r2SCAN gives Mn2Pt10AsP (I4/mmm) (no spin) a volume of 15 Å³/atom.

r2SCAN predicts that tetragonal HgAt2 (I-42d) has a volume of 46 Å³/atom.